ωB97M-V/SMD//B3LYP-D4 gives TS1 for Si–O cleavage by HF in the SiO2 cluster model Si(OH)3-OSi(OH)3 in aqueous solution (6 further explicit waters, etchant at 1 mol/L, associative path; at this point: Si-F forms) a Wiberg bond index of the Si–O bond to the leaving group of 0.71, a net atomic charge of the silicon centre from intrinsic atomic orbitals of 1.92 e, a leaving O atom charge (IAO) of -1.02 e and a WBI of the forming Si–F bond of 0.21. ωB97M-V/SMD//B3LYP-D4 predicts that TS2 of the HF-mediated Si-O bond breaking in aqueous Si(CH3)(OH)2-OSiH3, a low-k organosilicate glass cluster (1 further explicit water, etchant at 1 mol/L, associative path; at this point: Si-O breaks and 2 H transfers) has a Wiberg bond index of the Si–O bond to the leaving group of 0.49, a net atomic charge of the silicon centre from intrinsic atomic orbitals of 1.83 e and a leaving O atom charge (IAO) of -1.02 e. ωB97M-V/SMD//B3LYP-D4 gives the second saddle point for aqueous scission of the Si-O bond in Si(CH3)(OH)2-OSiH3 by the OH⁻ anion (low-k SiCOH cluster model) (no further explicit waters, etchant at 1 mol/L, associative path; at this point: Si-O breaks) a Wiberg bond index of the Si–O bond to the leaving group of 0.24, a net atomic charge of the silicon centre from intrinsic atomic orbitals of 1.80 e and a leaving O atom charge (IAO) of -1.10 e. ωB97M-V/SMD//B3LYP-D4 gives the intermediate in the aqueous cleavage of the Si-O bond of Si(C(CH3)3)(CH3)2-OSiH3 (a cluster model of a silylated oxide or low-k film) by F⁻ (3 further explicit waters, etchant at 1 mol/L, associative path; at this point: adduct) a Wiberg bond index of the Si–O bond to the leaving group of 0.46, a net atomic charge of the silicon centre from intrinsic atomic orbitals of 1.50 e, a leaving O atom charge (IAO) of -1.02 e and a Wiberg bond order (WBO) of the new silicon–fluorine bond of 0.33. ωB97M-V/SMD//B3LYP-D4 gives the first transition state in the aqueous cleavage of the Si-O bond of SiF3-OSn(OH)3 (a cluster model of a silicate of Sn) by HF2⁻ (3 further explicit waters, etchant at 1 mol/L, associative path; at this point: Si-F forms and 2 H transfers) a Wiberg bond index of the Si–O bond to the leaving group of 0.89, a net atomic charge of the silicon centre from intrinsic atomic orbitals of 2.05 e, a leaving O atom charge (IAO) of -1.05 e and a WBI of the forming Si–F bond of 0.16. ωB97M-V/SMD//B3LYP-D4 gives the reaction intermediate for cleavage of the Si–O bond in Si(OH)2F-OSiH3 (SiO2 cluster model) by H3PO4 in aqueous solution (4 further explicit waters, etchant at 1 mol/L, associative path; at this point: adduct) a Wiberg bond index of the Si–O bond to the leaving group of 0.69, a net atomic charge of the silicon centre from intrinsic atomic orbitals of 1.92 e and a leaving O atom charge (IAO) of -1.02 e. ωB97M-V/SMD//B3LYP-D4 gives the third intermediate in the aqueous cleavage of the Si-O bond of Si(NH2)(OH)2-OSiH3 (a cluster model of silicon oxynitride) by OH⁻ with N(CH3)4⁺ (3 further explicit waters, etchant at 1 mol/L, its parts already together, associative path; at this point: adduct) a Wiberg bond index of the Si–O bond to the leaving group of 0.55, a net atomic charge of the silicon centre from intrinsic atomic orbitals of 1.81 e and a leaving O atom charge (IAO) of -1.04 e. ωB97M-V/SMD//B3LYP-D4 predicts that the second intermediate in the aqueous cleavage of the Si-O bond of Si(OH)3-OH by acid hydrolysis with H3O⁺ (6 further explicit waters, etchant at 1 mol/L, associative path; at this point: adduct) has a Wiberg bond index of the Si–O bond to the leaving group of 0.35, a net atomic charge of the silicon centre from intrinsic atomic orbitals of 1.89 e and a leaving O atom charge (IAO) of -0.69 e.